barium triselenide (BaSe₃) (No. 127) / rev-vdW-DF2 (remark: doubtful) / effective mass of electrons: 0.32 m0
KNaPb2Br6 (R3) / r2SCAN+rVV10 (remark: doubtful) / effective mass of electrons: 0.66 m0
HfTi2Fe2OsAl6 (Cm) / r2SCAN meta-GGA (remark: doubtful) / effective mass of electrons: 0.44 m0
scandium tantalate (ScTaO₄) (No. 14) / DFT (PBEsol) / effective mass of electrons: 0.65 m0